DFT results

4H-carborundum in P6<sub>3</sub>mc, chromium dopant on a silicon site (CrSi), 4H polytype, charge 0, spin 1, on the quasi-cubic site of Si, about C3v symmetry, nucleus: Si with 4 C at 1.88 to 1.89 Å, 3.07 Å from the atom with the most spin, mean of 9 alike by HSE06 (remark: the isotropic part lacks core polarization) -> smallest-magnitude principal value of the ²⁹Si hyperfine tensor -13.5 MHz, intermediate-magnitude principal value of the ²⁹Si hyperfine tensor -13.7 MHz, silicon-29 hyperfine interaction along the principal axis of strongest coupling -16.9 MHz
elemental silicon-I, manganese–boron defect pair (Mn<sub>i</sub>–B<sub>Si</sub>), charge 0, spin 2, about Cs symmetry, nucleus: Si with 4 Si at 2.35 to 2.46 Å and 1 Mn at 2.46 Å, 2.46 Å from the atom with the most spin, mean of 2 alike by HSE06 (remark: the isotropic part lacks core polarization) -> smallest-magnitude principal value of the ²⁹Si hyperfine tensor 2.71 MHz, intermediate-magnitude principal value of the ²⁹Si hyperfine tensor 5.09 MHz, silicon-29 hyperfine interaction along the principal axis of strongest coupling 8.07 MHz
β-trisilicon tetranitride, vacancy–phosphorus defect pair (VN–PSi), charge -3, spin 1/2, on the N site with 3 Si at a mean 1.74 Å, about Cs symmetry, nucleus: Si with 4 N at 1.62 to 1.77 Å, 3.41 Å from the atom with the most spin by HSE06 (remark: its atoms moved far from the named sites; the isotropic part lacks core polarization) -> smallest-magnitude principal value of the ²⁹Si hyperfine tensor 7.07 MHz, intermediate-magnitude principal value of the ²⁹Si hyperfine tensor 7.90 MHz, silicon-29 hyperfine interaction along the principal axis of strongest coupling 8.65 MHz